Computed values

Within r²SCAN+rVV10, Bi3Sr6O2 [I4/mmm, no. 139] is found to have a real permittivity ε′ at 633 nm of 6.1 and an imaginary part of the relative permittivity at 633 nm of 0.24.

Within DFT-HSE06, Ni4ZnO5 [Immm, no. 71] is found to have a largest unsigned sphere-projected magnetic moment among nickel sites of 1.69 μB.